r2SCAN predicts that IrY$_{4}$Se$_{3}$ (Cmmm) has a log moment slope with log volume of 3.68 and a hydrostatic bulk modulus of 70.7 GPa.
r2SCAN+U gives V$_{2}$CrO$_{6}$ (P4$_{2}$/mnm) a log moment slope with log volume of 0.61 and a hydrostatic bulk modulus of 231 GPa.
r2SCAN predicts that CuPd2PtO6 (Cmmm) has a log moment slope with log volume of 0.55 and a hydrostatic bulk modulus of 199 GPa.
r2SCAN predicts that In$_{2}$ScY$_{6}$ (C2/m) has a log moment slope with log volume of 0.12 and a hydrostatic bulk modulus of 50.1 GPa.
r2SCAN+rVV10 predicts that Eu3InO (Pm-3m) has a log moment slope with log volume of 0.09 and a hydrostatic bulk modulus of 52.3 GPa.
r2SCAN gives RuMgY$_{3}$ (Fmmm) a log moment slope with log volume of 4.42 and a hydrostatic bulk modulus of 50.0 GPa.
r2SCAN gives MgCu2-type Pt$_{2}$Ce a log moment slope with log volume of 0.52 and a hydrostatic bulk modulus of 156 GPa.
r2SCAN gives Hg$_{2}$Dy (P6/mmm) (remark: 4f moments left out) a log moment slope with log volume of -1.00 and a hydrostatic bulk modulus of 72.2 GPa.
r2SCAN+rVV10 predicts that MnNiSe$_{4}$ (P2/m) has a log moment slope with log volume of 0.22 and a hydrostatic bulk modulus of 38.2 GPa.
r2SCAN gives CrPd2Pt9 (P4/mmm) a log moment slope with log volume of 0.95 and a hydrostatic bulk modulus of 245 GPa.
r2SCAN predicts that Ti$_{3}$Se$_{4}$ (P6$_{3}$/m) has a log moment slope with log volume of 3.57 and a hydrostatic bulk modulus of 58.0 GPa.
r2SCAN predicts that Pt$_{3}$Ni (C2/m) has a log moment slope with log volume of 0.57 and a hydrostatic bulk modulus of 242 GPa.
r2SCAN predicts that MgY$_{2}$La (P4/mmm) has a log moment slope with log volume of 1.53 and a hydrostatic bulk modulus of 35.8 GPa.
r2SCAN gives V3Ir4Al8 (Pm-3m) a log moment slope with log volume of 0.78 and a hydrostatic bulk modulus of 177 GPa.
r2SCAN predicts that MnScCr2Se6 (R3) has a log moment slope with log volume of 0.59 and a hydrostatic bulk modulus of 73.4 GPa.
r2SCAN gives Fe$_{2}$TaSc$_{2}$ (Cmmm) a log moment slope with log volume of 2.45 and a hydrostatic bulk modulus of 85.4 GPa.